We ran r2SCAN on r2SCAN+rVV10 geometries on a free-standing (100) film of 6 cation layers cut from polar orthorhombic (Pca21) HfO2 (polar axis c, bare) (remark: not checked against measurements) and found that its surface energy σ (mean of both faces) is 1.7 J/m^2, its energy difference E − Em (m: bulk monoclinic P21/c phase) is 508.9 meV per cation, its bulk energy of the parent phase with respect to monoclinic P21/c bulk is 61.7 meV per cation and its absolute vacuum-level difference between the two surfaces is 0.00 eV.